PBEsol ΔSCF on r2SCAN geometries run on orthorhombic Hf0.5Zr0.5O2 between TiN(111) electrodes with 5.6 more O per nm², Zr atom (bonded to 6 O at 2.05 to 2.26 Å and 1 F at 2.25 Å; bonded to the added F; 3.0 Å into the orthorhombic Hf0.5Zr0.5O2 from the electrode's outer plane that the polarization points away from) at interstitial F (2.1 Å into the orthorhombic Hf0.5Zr0.5O2 from the electrode's outer plane that the polarization points away from) in a stack (remark: atoms' shifts narrowly missed their lab check; one small model of the interface; the oxide has a head-to-head domain wall; a final state screened by an electron from the metal, up to 1 eV under the poorly screened one; the oxide's binding energies are probably too high) finished: EB^F(Zr 3d, solid) − EB^V(Zr 3d, ZrF4 gas) = -9.07 eV